Relaxed structures from a DFT study of Li on Ga's site at the threading mixed (a+c) dislocation in GaN (P63mc)

They can include metastable forms and reference structures, such as a clean host or a free molecule. Learned potentials proposed many of the starting structures, and made any amorphous part.

The defect in the dipole's cell (Ga335LiN336, charge -2), relaxed in r2SCAN:
672
Lattice="19.2073 -19.3712 2.4399 18.9034 19.3712 -3.2153 0 0 10.3674" pbc="T T T"
N 16.956 11.991 -1.871
N 21.71 9.216 -1.775
N 20.169 11.984 -1.761
N 23.336 11.996 -1.796
N 15.482 14.838 -1.824
N 18.727 14.766 -1.668
N 21.919 14.763 -1.641
Ga 28.064 7.429 -1.503
Ga 13.678 10.168 -1.549
N 17.463 17.568 -1.463
Ga 26.457 10.156 -1.375
N 20.629 17.535 -1.442
Ga 16.893 10.12 -1.276
Ga 15.338 12.953 -1.324
Ga 24.928 7.419 -1.2
Ga 23.304 10.157 -1.18
Ga 24.939 12.914 -1.189
Ga 26.656 4.71 -1.117
Ga 18.551 7.351 -1.137
Ga 21.766 7.388 -1.082
Ga 20.117 10.134 -1.149
Ga 18.571 12.9 -1.135
Ga 21.773 12.907 -1.093
Ga 17.142 15.7 -1.018
Ga 20.347 4.614 -0.905
Ga 23.529 4.648 -0.931
Ga 20.352 15.673 -0.948
Ga 28.621 2.09 -0.778
Ga 35.31 0.981 -0.661
Ga 25.476 1.924 -0.685
Ga 19.074 18.451 -0.73
Ga 32.159 1.267 -0.635
Ga 19.152 1.824 -0.612
Ga 22.316 1.869 -0.621
N 32.565 4.824 -0.495
Ga 21.071 -0.925 -0.283
Ga 24.231 -0.882 -0.308
Ga 27.37 -0.783 -0.347
N 7.071 4.639 -0.281
Ga 34.087 3.817 -0.175
Ga 12.851 0.537 -0.119
N 10.345 4.572 -0.111
N 8.854 7.391 -0.059
Ga 26.265 -3.618 0.042
Ga 9.878 0.84 0.031
Ga 3.555 0.92 0.041
Ga 6.724 0.912 0.035
N 31.376 -4.394 0.14
N 10.519 10.194 0.108
N 12.114 7.319 0.224
Ga 16.799 -3.799 0.319
Ga 5.431 3.695 0.258
Ga 8.645 3.664 0.33
N 29.534 4.817 0.27
Ga 28.049 -6.334 0.378
Ga 29.658 -3.391 0.36
N 13.707 4.408 0.404
N 27.978 7.489 0.432
N 13.72 10.171 0.424
Ga 7.2 6.468 0.454
Ga 11.92 3.575 0.558
Li 31.182 4.056 0.604
Ga 10.422 6.412 0.642
N 15.327 7.279 0.594
N 26.401 10.194 0.569
N 15.371 12.961 0.644
Ga 31.284 -6.285 0.737
N 12.201 -4.769 0.719
N 24.893 7.42 0.746
N 16.915 10.12 0.69
Ga 15.398 -6.59 0.824
N 26.591 4.685 0.82
N 18.566 7.33 0.826
N 20.114 10.135 0.808
N 23.277 10.169 0.77
N 18.57 12.915 0.826
N 24.89 12.951 0.76
N 10.639 -7.432 0.875
N 17.134 4.504 0.936
Ga 29.615 6.557 0.856
N 21.762 7.375 0.872
Ga 12.078 9.204 0.87
N 21.748 12.929 0.86
N 17.123 15.722 0.944
N 33.515 -1.656 0.97
N 23.529 4.62 1.02
Ga 13.669 6.288 1.019
N 20.319 15.703 1.01
N 20.368 4.581 1.055
Ga 28.018 9.273 1.052
Ga 13.686 12.058 1.07
N 7.549 -7.386 1.232
Ga 13.846 -4.071 1.179
Ga 33.105 -3.527 1.212
N 30.449 -1.311 1.17
N 28.709 1.994 1.17
Ga 15.273 9.175 1.19
N 19.036 18.491 1.224
Ga 12.273 -6.587 1.324
N 9.223 -4.662 1.262
N 35.338 1.022 1.298
N 32.151 1.258 1.317
N 19.177 1.779 1.347
N 22.346 1.831 1.337
N 25.522 1.865 1.274
Ga 26.52 6.528 1.306
Ga 24.883 9.248 1.338
Ga 16.927 11.984 1.345
N 16.018 1.634 1.364
Ga 28.264 3.869 1.36
Ga 16.953 6.401 1.409
Ga 18.509 9.201 1.404
Ga 23.338 11.992 1.437
Ga 15.424 14.804 1.379
Ga 10.691 -9.244 1.488
N 6.157 -4.605 1.491
Ga 23.382 6.477 1.521
Ga 21.719 9.225 1.455
Ga 20.153 11.978 1.465
N 11.204 -1.983 1.564
N 24.262 -0.928 1.647
N 27.425 -0.869 1.619
Ga 15.623 3.505 1.604
Ga 20.196 6.451 1.553
Ga 18.69 14.748 1.552
Ga 21.895 14.748 1.587
N 8.056 -1.847 1.681
N 14.773 -1.357 1.712
N 17.914 -1.057 1.732
N 21.094 -0.967 1.675
Ga 35.132 -0.862 1.712
Ga 25.163 3.729 1.688
Ga 9.163 -6.505 1.774
Ga 10.829 -3.823 1.845
N 4.893 -1.831 1.754
Ga 32.036 -0.639 1.84
N 12.834 0.567 1.81
Ga 18.823 3.652 1.754
Ga 22.013 3.697 1.777
N 34.092 3.84 1.766
Ga 17.412 17.536 1.761
Ga 20.59 17.514 1.784
N 19.882 -3.75 2.028
N 23.045 -3.713 1.959
N 26.265 -3.684 2.009
N 3.584 0.944 1.997
N 6.75 0.941 1.99
N 9.893 0.882 1.983
Ga 27.222 1.039 1.989
N 23.06 -14.726 2.116
Ga 7.763 -3.709 2.13
Ga 17.681 0.829 2.115
Ga 20.824 0.91 2.089
Ga 24 0.952 2.055
Ga 30.492 1.984 2.122
Ga 33.801 1.984 2.076
N 19.89 -14.723 2.173
N 21.623 -6.487 2.195
N 24.818 -6.461 2.188
Ga 4.625 -3.691 2.248
N 5.458 3.72 2.216
N 16.775 -14.664 2.349
N 21.62 -11.981 2.262
N 24.818 -11.973 2.252
N 23.264 -9.225 2.265
N 26.479 -9.21 2.329
N 28.048 -6.441 2.343
N 16.776 -3.878 2.256
N 29.55 -3.708 2.316
Ga 14.656 0.578 2.259
N 8.676 3.698 2.294
N 18.461 -11.969 2.409
N 20.086 -9.246 2.353
N 18.474 -6.534 2.37
Ga 19.57 -1.883 2.449
Ga 22.738 -1.838 2.397
Ga 25.914 -1.788 2.385
Ga 29.066 -1.752 2.387
Ga 12.888 -1.412 2.411
Ga 9.705 -1.005 2.384
Ga 6.515 -0.931 2.447
N 7.224 6.487 2.415
Ga 19.589 -18.451 2.505
Ga 16.401 -2.032 2.538
Ga 3.339 -0.923 2.479
N 11.951 3.594 2.516
N 30.967 3.777 2.539
N 16.931 -9.248 2.602
N 10.457 6.429 2.61
Ga 21.458 -15.684 2.71
N 15.319 -11.918 2.714
N 31.34 -6.319 2.712
Ga 21.503 -4.621 2.698
Ga 24.687 -4.579 2.684
Ga 11.561 1.697 2.716
Ga 2.026 1.847 2.718
Ga 8.378 1.817 2.723
Ga 5.2 1.85 2.705
Ga 32.569 4.661 2.745
Ga 18.31 -15.677 2.811
Ga 23.209 -12.909 2.847
N 15.337 -6.55 2.763
Ga 27.928 -4.551 2.84
N 29.519 6.554 2.811
N 12.113 9.195 2.844
Ga 20.042 -12.922 2.923
Ga 21.687 -10.155 2.933
Ga 24.866 -10.13 2.916
Ga 20.086 -7.412 2.949
Ga 23.238 -7.369 2.852
Ga 26.438 -7.341 2.916
Ga 18.394 -4.682 2.86
Ga 7.087 4.613 2.94
Ga 28.079 -10.116 3.044
N 13.778 -9.225 2.99
N 13.726 -3.77 2.995
N 13.731 6.298 2.998
N 27.96 9.256 2.995
N 13.715 12.061 3.046
Ga 16.903 -12.893 3.136
Ga 18.537 -10.168 3.101
Ga 10.352 4.531 3.101
N 12.186 -11.87 3.166
Ga 16.964 -7.44 3.226
Ga 29.678 -7.28 3.151
N 33.09 -3.545 3.171
Ga 8.843 7.381 3.158
N 15.305 9.17 3.162
N 12.21 -6.516 3.264
Ga 15.318 -4.716 3.325
Ga 31.296 -4.415 3.325
N 28.071 3.73 3.324
N 26.44 6.49 3.255
N 24.847 9.236 3.286
Ga 10.485 10.198 3.32
N 16.953 11.992 3.312
Ga 15.397 -10.15 3.42
N 10.629 -9.19 3.428
N 16.977 6.379 3.375
Ga 12.075 7.301 3.433
N 18.523 9.195 3.366
N 21.708 9.216 3.409
N 20.167 11.985 3.423
N 23.334 11.998 3.388
N 15.475 14.837 3.354
Ga 13.784 -12.857 3.522
N 15.541 3.522 3.536
Ga 29.666 4.758 3.502
N 20.179 6.427 3.51
N 23.335 6.449 3.473
N 18.723 14.767 3.515
N 21.918 14.764 3.542
N 25.061 3.677 3.634
Ga 13.758 4.422 3.645
Ga 13.675 10.168 3.634
Ga 13.835 -7.444 3.658
N 9.099 -6.454 3.717
N 35.097 -0.819 3.667
N 18.769 3.621 3.712
N 21.946 3.655 3.731
Ga 28.039 7.452 3.668
N 20.624 17.536 3.741
N 17.448 17.568 3.72
Ga 12.256 -10.112 3.847
N 10.733 -3.734 3.781
N 32.05 -0.583 3.775
Ga 15.295 7.293 3.805
Ga 26.449 10.165 3.808
N 27.079 0.971 3.943
N 30.269 1.335 3.937
Ga 16.892 10.12 3.907
Ga 15.335 12.951 3.858
Ga 12.348 -4.724 3.964
N 20.757 0.86 4.043
N 23.908 0.894 4.01
N 33.82 2.079 4.028
Ga 18.549 7.352 4.046
Ga 24.918 7.423 3.982
Ga 20.114 10.134 4.034
Ga 23.301 10.159 4.003
Ga 18.569 12.901 4.049
Ga 24.936 12.917 3.995
Ga 10.704 -7.414 4.119
N 7.696 -3.656 4.076
N 17.626 0.79 4.064
Ga 17.089 4.557 4.149
Ga 26.624 4.712 4.054
Ga 21.762 7.389 4.101
Ga 21.771 12.908 4.09
N 4.575 -3.651 4.2
Ga 33.44 -1.735 4.173
N 14.618 0.553 4.192
Ga 17.141 15.699 4.166
Ga 20.35 15.673 4.236
N 25.828 -1.855 4.337
N 28.954 -1.776 4.318
N 12.829 -1.327 4.348
N 9.646 -0.951 4.345
Ga 20.342 4.614 4.278
Ga 23.517 4.648 4.252
N 19.511 -1.938 4.404
N 22.67 -1.893 4.351
N 3.292 -0.882 4.434
N 6.459 -0.883 4.403
Ga 28.581 2.096 4.389
N 19.617 -18.42 4.462
Ga 7.573 -7.385 4.471
Ga 9.251 -4.689 4.506
N 16.394 -2.11 4.489
Ga 35.312 0.976 4.524
Ga 32.191 1.241 4.543
Ga 25.467 1.916 4.493
Ga 19.07 18.452 4.452
N 24.648 -4.618 4.646
Ga 15.992 1.712 4.585
Ga 19.15 1.823 4.571
Ga 22.312 1.866 4.561
N 21.479 -15.66 4.665
N 21.449 -4.663 4.651
Ga 6.147 -4.621 4.726
Ga 30.295 -0.511 4.663
N 11.498 1.78 4.675
N 1.988 1.887 4.672
N 5.161 1.89 4.66
N 8.34 1.865 4.68
N 32.549 4.806 4.729
N 18.32 -15.644 4.762
N 23.222 -12.892 4.802
N 23.219 -7.386 4.807
N 18.318 -4.738 4.806
N 27.907 -4.564 4.807
Ga 11.15 -2.071 4.797
Ga 27.349 -0.795 4.838
N 20.042 -12.903 4.874
N 21.677 -10.151 4.885
N 24.874 -10.124 4.875
N 20.045 -7.429 4.897
N 26.444 -7.348 4.883
Ga 8.022 -1.882 4.907
Ga 14.741 -1.28 4.95
Ga 21.069 -0.926 4.901
Ga 24.229 -0.888 4.874
N 7.071 4.641 4.903
N 18.509 -10.165 5.047
N 28.103 -10.115 5.011
Ga 4.859 -1.853 4.981
Ga 17.892 -0.997 4.954
Ga 34.127 3.791 5
N 16.888 -12.87 5.081
N 29.708 -7.292 5.129
Ga 12.85 0.538 5.064
N 10.344 4.574 5.073
N 8.855 7.397 5.126
Ga 18.064 -17.507 5.215
N 16.9 -7.468 5.169
Ga 23.02 -3.677 5.187
Ga 26.222 -3.627 5.235
Ga 9.877 0.841 5.215
Ga 3.554 0.92 5.225
Ga 6.723 0.913 5.219
Ga 23.087 -14.753 5.344
N 15.204 -4.807 5.262
N 31.32 -4.404 5.292
Ga 19.869 -3.711 5.261
N 10.52 10.208 5.292
Ga 19.924 -14.759 5.406
N 15.348 -10.158 5.363
Ga 21.623 -6.463 5.427
Ga 24.803 -6.429 5.413
Ga 29.498 -3.57 5.434
Ga 5.431 3.696 5.442
N 29.524 4.824 5.44
N 12.113 7.323 5.408
N 13.732 -12.846 5.478
Ga 21.643 -11.994 5.494
Ga 24.826 -11.978 5.478
Ga 23.268 -9.215 5.494
Ga 16.797 -3.799 5.503
Ga 8.644 3.665 5.514
Ga 16.802 -14.723 5.579
Ga 18.497 -11.998 5.645
Ga 20.108 -9.244 5.589
Ga 26.468 -9.191 5.554
N 13.763 -7.472 5.598
Ga 18.494 -6.513 5.611
Ga 28.019 -6.377 5.578
N 13.705 4.411 5.587
Ga 7.201 6.471 5.639
N 27.97 7.484 5.61
N 13.719 10.178 5.607
Ga 11.919 3.577 5.742
N 12.194 -10.125 5.788
Ga 16.971 -9.275 5.842
Ga 31.178 4.11 5.832
Ga 10.422 6.415 5.826
N 15.326 7.281 5.778
N 26.401 10.192 5.753
N 15.374 12.965 5.826
Ga 15.363 -11.989 5.942
Ga 31.275 -6.282 5.913
N 12.201 -4.767 5.903
N 24.89 7.422 5.929
N 16.915 10.121 5.873
N 24.891 12.95 5.944
Ga 15.396 -6.59 6.008
N 26.597 4.695 5.999
N 18.565 7.331 6.01
N 20.113 10.135 5.992
N 23.276 10.17 5.954
N 18.571 12.915 6.009
N 21.748 12.929 6.044
N 10.638 -7.428 6.059
N 33.476 -1.666 6.138
N 17.133 4.505 6.119
Ga 29.601 6.612 6.062
N 21.76 7.377 6.055
Ga 12.078 9.209 6.055
N 17.131 15.724 6.128
Ga 13.835 -9.273 6.233
N 20.366 4.583 6.239
N 23.526 4.626 6.203
Ga 13.668 6.29 6.203
Ga 28.016 9.276 6.24
N 20.322 15.703 6.193
N 28.648 2.021 6.329
Ga 13.69 12.063 6.256
Ga 12.252 -11.938 6.402
N 7.545 -7.379 6.415
N 9.222 -4.66 6.446
Ga 13.845 -4.07 6.364
Ga 33.109 -3.539 6.4
Ga 15.273 9.177 6.374
N 19.043 18.492 6.406
Ga 12.272 -6.586 6.508
N 35.346 1.027 6.482
N 32.244 1.321 6.47
N 16.017 1.634 6.547
N 19.174 1.78 6.53
N 22.338 1.835 6.519
N 25.497 1.881 6.451
Ga 26.509 6.533 6.499
Ga 24.88 9.249 6.524
Ga 16.928 11.984 6.529
N 30.29 -0.522 6.574
Ga 28.219 3.858 6.603
Ga 16.953 6.402 6.593
Ga 18.509 9.201 6.588
Ga 21.718 9.226 6.639
Ga 20.154 11.978 6.649
Ga 23.338 11.993 6.621
Ga 15.44 14.804 6.573
Ga 10.687 -9.24 6.67
N 6.155 -4.603 6.675
N 11.203 -1.983 6.748
Ga 20.194 6.452 6.737
Ga 23.378 6.481 6.707
Ga 18.695 14.747 6.737
N 24.247 -0.921 6.828
N 27.353 -0.829 6.771
Ga 15.624 3.504 6.789
Ga 21.897 14.747 6.771
N 4.891 -1.83 6.937
N 8.055 -1.847 6.865
N 14.771 -1.359 6.896
N 17.911 -1.058 6.916
N 21.088 -0.965 6.858
Ga 35.125 -0.856 6.894
Ga 18.822 3.653 6.938
Ga 25.154 3.74 6.872
N 34.13 3.864 6.935
Ga 17.423 17.538 6.946
Ga 9.161 -6.503 6.957
Ga 10.828 -3.822 7.029
Ga 32.104 -0.582 7.023
N 12.834 0.567 6.994
Ga 22.01 3.7 6.962
Ga 20.594 17.514 6.968
N 23.044 -3.711 7.144
N 18.032 -17.46 7.17
N 19.881 -3.75 7.213
N 26.262 -3.661 7.198
N 3.585 0.944 7.18
N 6.75 0.941 7.174
N 9.893 0.882 7.167
Ga 23.986 0.957 7.24
Ga 27.174 1.057 7.176
Ga 30.382 1.533 7.193
N 23.059 -14.724 7.3
Ga 7.762 -3.707 7.314
Ga 17.68 0.828 7.299
Ga 20.819 0.912 7.273
Ga 33.827 2.021 7.284
N 19.887 -14.721 7.356
N 21.621 -11.979 7.445
N 24.821 -11.967 7.437
N 23.266 -9.222 7.448
N 21.625 -6.486 7.379
N 24.822 -6.453 7.371
N 16.775 -3.88 7.44
Ga 4.623 -3.69 7.432
N 29.545 -3.561 7.374
Ga 14.655 0.578 7.442
N 5.46 3.721 7.4
N 16.765 -14.659 7.523
N 20.088 -9.246 7.536
N 26.486 -9.192 7.516
N 28.063 -6.384 7.542
Ga 29.034 -1.638 7.475
N 8.676 3.699 7.477
N 18.462 -11.969 7.592
N 18.474 -6.536 7.554
Ga 19.567 -1.884 7.633
Ga 22.731 -1.836 7.581
Ga 25.897 -1.775 7.581
Ga 12.886 -1.41 7.595
Ga 9.704 -1.004 7.568
Ga 6.514 -0.93 7.63
N 31.056 3.719 7.639
N 7.226 6.489 7.599
Ga 19.588 -18.45 7.688
Ga 16.399 -2.034 7.722
Ga 3.336 -0.923 7.663
N 11.951 3.594 7.7
N 16.931 -9.251 7.785
N 10.458 6.43 7.793
Ga 21.457 -15.683 7.894
N 15.325 -11.924 7.886
N 15.338 -6.553 7.947
N 31.34 -6.29 7.895
Ga 21.504 -4.621 7.883
Ga 24.693 -4.572 7.872
Ga 11.561 1.698 7.9
Ga 2.028 1.847 7.902
Ga 8.378 1.817 7.907
Ga 5.2 1.851 7.888
Ga 18.309 -15.675 7.992
Ga 23.211 -12.906 8.031
Ga 23.243 -7.365 8.036
Ga 18.394 -4.683 8.044
Ga 27.976 -4.462 8.04
Ga 32.657 4.697 8.006
N 29.55 6.517 7.993
N 12.114 9.197 8.028
Ga 20.044 -12.92 8.107
Ga 21.69 -10.153 8.117
Ga 24.871 -10.12 8.1
Ga 20.088 -7.411 8.133
Ga 26.451 -7.314 8.105
Ga 7.088 4.615 8.124
Ga 28.082 -10.108 8.228
N 13.779 -9.23 8.174
N 13.726 -3.773 8.181
N 13.732 6.298 8.181
N 27.969 9.238 8.18
N 13.723 12.059 8.228
Ga 16.912 -12.891 8.323
N 12.182 -11.878 8.345
Ga 18.54 -10.168 8.285
Ga 29.682 -7.263 8.338
Ga 10.352 4.532 8.285
Ga 8.844 7.384 8.341
N 15.307 9.169 8.346
Ga 16.965 -7.441 8.409
N 12.21 -6.52 8.448
N 33.115 -3.537 8.357
N 26.453 6.486 8.441
Ga 15.318 -4.719 8.509
Ga 31.351 -4.405 8.54
N 28.113 3.73 8.524
N 18.524 9.194 8.55
N 24.851 9.233 8.47
Ga 10.488 10.204 8.504
Ga 15.402 -10.147 8.604
N 10.628 -9.195 8.611
N 16.979 6.379 8.559
Ga 12.076 7.302 8.617
Ga 13.813 -12.796 8.716
N 15.543 3.522 8.721
N 20.182 6.428 8.695
N 23.341 6.45 8.657
Ga 13.835 -7.446 8.841
N 35.114 -0.815 8.844
N 25.08 3.687 8.816
Ga 13.759 4.422 8.829
Ga 29.752 4.714 8.766
N 9.1 -6.456 8.9
N 32.097 -0.57 8.943
N 18.773 3.622 8.896
N 21.953 3.658 8.915
Ga 12.257 -10.109 9.031
N 10.733 -3.735 8.965
Ga 15.296 7.292 8.989
Ga 12.348 -4.727 9.148
N 27.089 0.997 9.137
N 30.285 1.32 9.124
N 17.628 0.79 9.248
N 20.76 0.863 9.227
N 23.914 0.902 9.196
N 33.811 2.081 9.235
Ga 10.704 -7.416 9.303
N 7.697 -3.657 9.26
Ga 17.091 4.557 9.333
N 4.576 -3.651 9.384
N 28.896 -1.718 9.372
Ga 33.468 -1.715 9.385
N 14.619 0.553 9.376
N 22.673 -1.888 9.536
N 25.831 -1.836 9.535
N 12.829 -1.327 9.531
N 9.647 -0.952 9.528
N 19.621 -18.421 9.645
N 19.513 -1.936 9.588
N 3.295 -0.883 9.617
N 6.461 -0.884 9.586
Ga 7.574 -7.385 9.656
Ga 9.252 -4.69 9.689
N 16.396 -2.11 9.673
N 21.483 -15.659 9.848
N 21.458 -4.659 9.836
N 24.671 -4.608 9.832
Ga 30.32 -0.577 9.789
Ga 15.993 1.712 9.77
N 5.162 1.89 9.844
N 18.33 -15.641 9.941
Ga 6.148 -4.622 9.91
N 11.499 1.779 9.858
N 1.989 1.886 9.856
N 8.341 1.864 9.864
N 23.225 -12.889 9.986
N 23.227 -7.38 9.991
N 18.322 -4.736 9.989
N 28.002 -4.489 10.011
Ga 11.151 -2.072 9.981
N 20.046 -12.9 10.058
N 21.681 -10.148 10.069
N 24.881 -10.117 10.058
N 20.049 -7.426 10.081
N 26.463 -7.326 10.067
Ga 8.023 -1.883 10.091
Ga 14.742 -1.28 10.134
Ga 17.894 -0.996 10.138
N 18.514 -10.159 10.23
N 28.107 -10.111 10.194
Ga 4.861 -1.853 10.165
N 16.896 -12.859 10.266
N 29.723 -7.286 10.31
Ga 18.072 -17.505 10.399
N 16.903 -7.465 10.352
N 15.207 -4.807 10.446
Ga 19.874 -3.71 10.444
Ga 23.033 -3.673 10.368
Ga 23.09 -14.751 10.528
N 15.353 -10.152 10.544
Ga 19.931 -14.757 10.591
N 13.745 -12.822 10.641
Ga 21.629 -6.46 10.61
Ga 24.813 -6.421 10.596
Ga 21.646 -11.991 10.678
Ga 24.83 -11.974 10.661
Ga 23.273 -9.211 10.677
Ga 26.476 -9.178 10.735
Ga 16.827 -14.711 10.775
Ga 18.505 -11.991 10.832
Ga 20.112 -9.24 10.773
N 13.765 -7.472 10.781
Ga 18.497 -6.51 10.794
N 12.196 -10.128 10.969
Ga 16.975 -9.27 11.028
Ga 15.373 -11.977 11.145
Ga 13.836 -9.273 11.418
Ga 12.266 -11.94 11.6
N 18.034 -17.46 12.353
